Calculated properties

According to optPBE-vdW, Rb2MnBr4 (Fmmm) (under uniaxial strain of +1% in the [001] direction) has a largest local spin magnetic moment μ_spin of 4.319 μB.